DFT results

| formula | space group | theory | net magnetization [μ_B/atom] |
|---|---|---|---|
| RuTe₂ | #205 | optB86b-vdW | 0.0 |
| Ca₂MoO₄ | #12 | r2SCAN | 0.0 |
| CaF₆FeSr | #44 | r2SCAN | 0.0 |
| FOTl | #70 | r2SCAN | 0.0 |
| AgBa₂Sb | #225 | r2SCAN+rVV10 | 0.0 |
| B₂KO₆Sb | #9 | PBE | 0.0 |
| Cr2Te2I | Pnma | r2SCAN+rVV10 | 1.4 |
| N₃RbZr₂ | #139 | PBE | 0.0 |
| K₂NiO₂ | #71 | PBE | 0.0 |
| NiCoSe2 | Cm | r2SCAN | 0.0 |
| BaF₄Mn | #36 | r2SCAN | 0.0 |
| CoNbTi | #69 | PBE | 0.0 |